Calculated properties

isotropic Eliashberg theory in r2SCAN predicts that Ti2ZnN (space group P63/mmc) (spin-orbit: if heavy) has a superconducting critical temperature T<sub>c</sub> (isotropic Migdal–Eliashberg, r2SCAN, with any spin–orbit coupling correction) of 0.7 K.

isotropic Eliashberg theory in r2SCAN predicts that Sc3SiS2 (space group Immm) has a superconducting critical temperature T<sub>c</sub> (isotropic Migdal–Eliashberg, r2SCAN, with any spin–orbit coupling correction) of 0.0 K.

isotropic Eliashberg theory in r2SCAN predicts that B27 titanium monosilicide has a superconducting critical temperature T<sub>c</sub> (isotropic Migdal–Eliashberg, r2SCAN, with any spin–orbit coupling correction) of 0.0 K.

isotropic Eliashberg theory in r2SCAN gives LaPdO3 (space group Pnma) a superconducting critical temperature T<sub>c</sub> (isotropic Migdal–Eliashberg, r2SCAN, with any spin–orbit coupling correction) of 9.0 K.

isotropic Eliashberg theory in r2SCAN predicts that N<sub>2</sub>PrTi (space group Pmmn) has a superconducting critical temperature T<sub>c</sub> (isotropic Migdal–Eliashberg, r2SCAN, with any spin–orbit coupling correction) of 12.0 K.

isotropic Eliashberg theory in r2SCAN gives NiS<sub>3</sub>Y<sub>4</sub> (space group R-3m) (spin-orbit: if heavy) a superconducting critical temperature T<sub>c</sub> (isotropic Migdal–Eliashberg, r2SCAN, with any spin–orbit coupling correction) of 3.6 K.

isotropic Eliashberg theory in r2SCAN gives EuGe2-type CaSi2 (space group P-3m1) a superconducting critical temperature T<sub>c</sub> (isotropic Migdal–Eliashberg, r2SCAN, with any spin–orbit coupling correction) of 0.0 K.

isotropic Eliashberg theory in r2SCAN predicts that TiZnGa2 (space group P4/mmm) has a superconducting critical temperature T<sub>c</sub> (isotropic Migdal–Eliashberg, r2SCAN, with any spin–orbit coupling correction) of 0.0 K.